DFT results

crystal, space group, case, method, remark, result, experimental value
rhombohedral IrLiAs2O6, "R3, rhombohedral", -, LDA, doubtful: it relaxed to a cell whose proportions differ from the given one's by over 8%, V/N 10.9 Å^3/atom, -
L12 Ru3Nb, -, +2% uniaxial strain parallel to [001], LDA, -, lowest zone-center optical phonon frequency (negative if imaginary) 140.2 1/cm, -
monoclinic Ge4S2SeTe, "Cm, monoclinic", -, LDA, -, K_0 49 GPa, -
monoclinic PoTeSe4, "P2/m, monoclinic", -, r²SCAN+D4, -, V/N 28.7 Å^3/atom, -
HgB2C8N8, P-3m1, -, rVV10, -, K_0 18 GPa, -
tetragonal BiZrTi, "I4/mmm, tetragonal", -, HSEsol, -, V/N 21.3 Å^3/atom, -
rhombohedral Al7As6Sb, "R3m, rhombohedral", -, PBEsol, -, hole effective mass m_h* harmonically averaged over directions 0.284 m0; G_H 37.50 GPa; Young's modulus E in the Hill approximation 95.16 GPa; C11 125.4 GPa; C12 43.27 GPa, -
Cs2SrMgBr6, Fm-3m, -, HSE06, -, calculated minimum vertical band gap 5.220 eV, -
triclinic Sr3BaN4Cl2, "P1, triclinic", -, PBEsol, -, "speed of sound (longitudinal, polycrystalline) 4.222 km s⁻¹; S-wave velocity of the polycrystalline material 2.324 km s⁻¹; θ_D^el 283.7 K", -
PbSc2RuO6, R3, +1% biaxial strain in the (0001) plane, r2SCAN, -, net spin moment 0.20 μB/atom, -
tetragonal InTi2ScC, "P4/mmm, tetragonal", -, SOGGA, -, lowest zone-center optical phonon frequency (negative if imaginary) 144.7 1/cm, -
monoclinic Cu2Y2Mg2As3P, "Cm, monoclinic", -, MACE-MPA-0 (machine-learned potential), -, V/N 20.5 Å^3/atom, -
cubic RhZrLiGe, "F-43m, cubic", -, MS2, -, V/N 14.9 Å^3/atom, -
B2 InY, -, -, r2SCAN, -, D(E) averaged from about 0.2 eV below to about 0.2 eV above E_F 0.476 states/eV per atom; average band velocity magnitude at E_F 4.754 10⁵ m/s; Drude plasma energy ħω_p averaged over directions 3.753 eV; direction-averaged resistivity scaling figure of merit (ρ_0λ) 22.48 10⁻¹⁶ Ω m², -
tetragonal SnTl2ZnSb4, "I-42m, tetragonal", -, LDA, doubtful: it includes the strain energy of another functional's geometry, formation energy 0.09 eV atom⁻¹, -
monoclinic AuSrO2, "C2/m, monoclinic", -, r2SCAN, without LO-TO splitting, highest-frequency Γ mode without LO–TO splitting 588 1/cm, -
Cr2MoRh9, P-3m1, -, PET-OMat-S (machine-learned potential), -, formation energy -0.15 eV atom⁻¹, -
tetragonal TiZnAg2Te4, "I-4, tetragonal", -, SevenNet-l3i5 (machine-learned potential), without LO-TO splitting, highest-frequency Γ mode without LO–TO splitting 257 1/cm, -
tetragonal In5N4As, "I-4m2, tetragonal", -, PET-OMAD-S (machine-learned potential), without LO-TO splitting, highest-frequency Γ mode without LO–TO splitting 524 1/cm, -
cubic Cu5La, "F-43m, cubic", -, rSCAN, -, formation energy -0.09 eV atom⁻¹, Cu5La (P6/mmm): formation enthalpy -75.7 kJ/mol (298 K)
Ba3SrNb2O9, P-3m1, +1.2% biaxial strain in the (0001) plane, PET-OMat-S+D3(BJ) (machine-learned potential), -, E_strain 2.418 meV atom⁻¹; average in-plane stress (σ_xx + σ_yy)/2 (tensile > 0) 2.065 GPa, -
trigonal Nb4S3Se5, "P3m1, trigonal", -, LDA, -, calculated bandgap energy 0.00 eV, -
monoclinic FeRbS2, "C2/c, monoclinic", -, r2SCAN, -, highest phonon frequency at q = 0 for the cell used in the calculation 395.7 1/cm; maximum local spin moment 3.352 μB, "ordered moment 1.83 μB (for Fe, moment slightly tilted from chain axis)"
K2MgBrClI2, Immm, -, r2SCAN, -, hole effective mass m_h* harmonically averaged over directions 1.179 m0; highest phonon frequency at q = 0 for the cell used in the calculation 271.5 1/cm, -